Computed values

tetragonal HfO2:Ca,Nb (P42/nmc, 3.12% Ca and 6.25% Nb relative to all cations), stress-free, Hf29Nb2CaO64 SQS supercell, one configuration by r2SCAN+rVV10 (remark: this method missed its lab check; the tetragonal cell is distorted, and is tetragonal only on average) → ΔE relative to the polar Pca2_1 phase 52.2 meV per formula unit
[Ru(C2H8N2)3]³⁺(aq), octahedral, doublet, ligand bound by 6 amine N; ligand, in any protonation state: ethylenediamine by B3LYP-D4/C-PCM with no outer waters → N–H bond length of the H with the most positive partial charge 1.026 Å, vibrational ZPE 925.8 kJ mol⁻¹, CN of Ru 6
bare AlN(10-10) surface, surface Al atom (bonded to 3 N, and to Si of the adsorbate; 0.1 Å above the adsorbate-free surface's top heavy atom) beside the adsorbed product of the step Si2Cl6 → SiCl3* + SiCl3* (SiCl3 = trichlorosilyl), θ = 1.08 nm⁻² by r2SCAN ΔSCF on r2SCAN+rVV10 geometries (remark: its lab check passed, but had no case like this; the product may have lower forms) → XPS chemical shift of Al 2p3/2 from the substrate component 1.26 eV, Al 2p3/2 core-level shift excluding final-state screening, relative to the same line of the substrate 1.46 eV, final-state (screening) contribution to the Al 2p3/2 binding energy shift from the substrate line -0.20 eV
HfO2/GaAs(110) with Ga_As near the interface, 1.1 Å into the GaAs from interface 1, the upper (110) face of GaAs against HfO2, at a site bonded to 3 Ga + 1 Hf, Fermi level at the VBM of GaAs, against α-Ga and grey As by HSE06 (remark: one site in one model; a hybrid's energy for a metal is a doubtful reference; not checked against measurements) → defect formation energy E_f for q = +2 2.15 eV, defect formation energy E_f for q = +1 1.86 eV, defect formation energy E_f for q = 0 1.66 eV